First-principles data

Task: estimate the r²SCAN result for monoclinic BC2V3 [C2] (spin polarisation off).
Answer: energy of formation -0.68 eV/atom

Task: estimate the r²SCAN result for Sr3WCr2MnCu2 [P-3m1].
Answer: density 5.20 g/cm³, energy above competing phases 159 meV/atom, cohesive energy 3.37 eV/atom and states at Fermi level 0.45 per eV per atom